{"formula": "orthorhombic Y₆Rh₂Al₅SnGe₄", "sg": "Amm2, no. 38", "xc": "HSE06", "volume [Å³/atom]": 19.9}
{"formula": "tetragonal SrCaCo₄C₄", "sg": "I422, no. 97", "xc": "PBEsol", "volume [Å³/atom]": 14.8}
{"formula": "hexagonal NbB₂", "case": "[112̄0], [0001] shear strain component = +1.5%", "xc": "r²SCAN", "density of states within about 0.2 eV of the Fermi level [states/eV per atom]": 0.337, "mean Fermi velocity [10⁵ m/s]": 8.415, "energy relative to the unstrained cell [meV/atom]": 1.514, "shear stress [GPa]": 3.489}
{"formula": "orthorhombic Pb₄SSeTe₂", "sg": "Imm2, no. 44", "xc": "HSE06", "energy of formation [eV/atom]": -0.48}
{"formula": "CeRu2CP", "sg": "Cmcm", "case": "+0.75% biaxial strain in the (001) plane", "xc": "r²SCAN", "energy relative to the unstrained cell [meV/atom]": 1.710, "mean in-plane stress, positive in tension [GPa]": 2.531}
{"formula": "tetragonal Cs₄WO₅", "sg": "I4, no. 79", "xc": "SevenNet-l3i5 (machine-learned potential)", "lowest optical phonon at the zone centre (negative if imaginary) [cm⁻¹]": -87.03}
{"formula": "tetragonal CsRbMnCl₄Br₂", "sg": "I4̄m2, no. 119", "xc": "PBEsol", "volume [Å³/atom]": 28.8}
{"formula": "hexagonal Mg₂CoSn", "sg": "P6₃/mmc, no. 194", "case": "under biaxial strain of -0.5% in the (0001) plane", "xc": "r²SCAN", "volume [Å³/atom]": 17.9}
{"formula": "tetragonal FeCu₂Ga₃", "sg": "P4/mmm, no. 123", "xc": "HSE06", "energy of formation [eV/atom]": 0.12}
{"formula": "tetragonal In₄AlP₃As₂", "sg": "I4̄m2, no. 119", "case": "cell parameters taken from In₄AlP₃Sb₂", "xc": "PBEsol", "bulk modulus [GPa]": 41}
{"formula": "tetragonal Ca₅Ag₄Al", "sg": "P4/mmm, no. 123", "xc": "PBEsol", "remark": "without LO-TO splitting", "top optical phonon [cm-1]": 219}
{"formula": "PtGe2SSe2", "sg": "P3m1", "xc": "SOGGA11", "calculated band gap [eV]": 0.00}